Calculated properties

Q: What does PBEsol give for a two-dimensional (2D) nanosheet of MnZnPCl (remark: not the ground state; doubtful: it includes the strain energy of another functional's geometry)?
A: The E_form is -0.23 eV/atom.

Q: What does GFN1-xTB (tight binding) give for GaAl7P8 in Pm (-1% uniaxial strain along [010])?
A: The E(ε) − E(0) is 0.691 meV atom⁻¹ and the tension-positive uniaxial stress is -1.050 GPa.

Task: estimate the r2SCAN+D3(BJ) result for paraelectric SbSI in Pnma (+1.2% uniaxial strain along [010]).
Answer: maximum distance from S to its first-shell neighbors 2.701 Å and average lateral strain -0.386 %

Q: What does PBE+rVV10L give for stannite CuZn2GaS4?
A: The mh* (harmonic average over directions) is 0.426 mₑ.

Q: What does HSE06@PBE give for zinc-blende gallium mononitride?
A: The calculated minimum vertical band gap is 2.874 eV.
Measurements on GaN (F-43m) find a band gap of 3.23 eV (zincblende, 298 K).

Q: What does PBE give for Ni6GeSi2 in P-62m (remark: doubtful: it includes the strain energy of another functional's geometry)?
A: The E_form is -0.41 eV/atom.

Q: What does r2SCAN give for Zr2PtNiSn2 in R3m (-3% uniaxial strain along [1-100])?
A: The mh* (harmonic average over directions) is 0.519 mₑ.

Q: What does LDA give for a two-dimensional (2D) nanosheet of InSe (indium(II) selenide)?
A: The frequency of the lowest Γ-point optical mode (negative values denote imaginary frequencies) is 36.75 cm-1.

Task: estimate the PET-OMat-S (machine-learned potential) result for ordered Si0.5Ge0.5O2 in P2_1/c (biaxially strained by +2.25% in the (001) plane, cell otherwise fixed).
Answer: E(ε) − E(0) 13.30 meV atom⁻¹ and average in-plane stress (σxx + σyy)/2 (tensile > 0) 10.00 GPa

Q: What does PET-OMat-S (machine-learned potential) give for RbFeF3 in Pm-3m (remark: not the ground state)?
A: The modulus of rigidity (Hill average) is 24.39 GPa and the aggregate Young's modulus Y (VRH) is 64.75 GPa.

Task: estimate the PBEsol result for ZnIn2S4 (zinc thioindate) in Fmm2.
Answer: relative energy vs. I-4 ordering -0.535 meV atom⁻¹

Q: What does GFN1-xTB (tight binding) give for Co3PdSi4 in R3 ((10-10) plane strained biaxially by +1%)?
A: The E(ε) − E(0) is 1.662 meV atom⁻¹ and the average in-plane stress (σxx + σyy)/2 (tensile > 0) is 2.068 GPa.